Calculated properties

With PBE, we obtain for a neutral Ga-on-In antisite (site 2 of 2) in In2AlGaS6 [R3] (30-atom cell) a mean outward shift of the defect site's first shell of neighbours of -0.103 Å and a largest shift of a host atom of 0.127 Å.

Calculations on a neutral indium antisite on the arsenic site (site 2 of 5) in In<sub>2</sub>Ga<sub>2</sub>AlAs<sub>5</sub> [Cm, No. 8] (30-atom supercell) with PBEsol yield a mean outward shift of the defect site's first shell of neighbours of 0.103 Å and a largest shift of a host atom of 0.283 Å.